When Cu4TiTeS3 (space group Cm) is calculated with HSE06, the E$_{f}$ is -0.67 eV/atom.
We ran PBEsol on hexagonal CsCaScF$_{6}$ (space group No. 174) and found that its E$_{f}$ is -3.58 eV/atom.
We ran optB86b-vdW on tetragonal BaTiN₂ (space group No. 122) and found that its E$_{f}$ is -1.45 eV/atom.
When cubic Cr$_{2}$Ru (space group No. 227) is calculated with WC (remark: doubtful: it includes the strain energy of another functional's geometry), the E$_{f}$ is 0.05 eV/atom.
We ran MACE-MPA-0 (machine-learned potential) on CrMn2Ni (space group Fm-3m) and found that its E$_{f}$ is -0.05 eV/atom.
We ran MACE-MPA-0 (machine-learned potential) on cubic ordered PtAl$_{0.25}$Ga$_{0.75}$Ge (space group No. 215) and found that its E$_{f}$ is -0.53 eV/atom.
When tetragonal Sr$_{2}$PtH$_{4}$ (space group No. 139) is calculated with vdW-DF3-opt1, the E$_{f}$ is -0.70 eV/atom.
When BaCuZnIn (space group R3m) is calculated with vdW-DF3-opt2 (remark: doubtful: it includes the strain energy of another functional's geometry), the E$_{f}$ is -0.20 eV/atom.
We ran PBEsol on rhombohedral ordered Ba$_{0.5}$Sr$_{0.5}$SeO$_{4}$ (space group No. 148) and found that its E$_{f}$ is -1.73 eV/atom.
We ran OFR2 on BaScIn2 (space group P4/mmm) (remark: doubtful: it includes the strain energy of another functional's geometry) and found that its E$_{f}$ is -0.47 eV/atom.
We ran HSE06 on orthorhombic TaNbNi (space group No. 65) and found that its E$_{f}$ is -0.07 eV/atom.
When trigonal ordered Ti$_{0.5}$Hf$_{0.5}$S$_{1.5}$Se$_{0.5}$ (space group No. 156) is calculated with HSE06 (remark: doubtful: it includes the strain energy of another functional's geometry), the E$_{f}$ is -1.55 eV/atom.
We ran HSE06 on tetragonal HfCuAl$_{2}$ (space group No. 123) and found that its E$_{f}$ is -0.38 eV/atom.
When tetragonal ordered CsNaSe$_{0.5}$Te$_{0.5}$ (space group No. 99) is calculated with LAK, the E$_{f}$ is -1.23 eV/atom.
We ran PBEsol on Cs3K2AuSb2 (space group R-3m) and found that its E$_{f}$ is -0.49 eV/atom.
When TaNiCu4 (space group F-43m) is calculated with PBEsol, the E$_{f}$ is 0.02 eV/atom.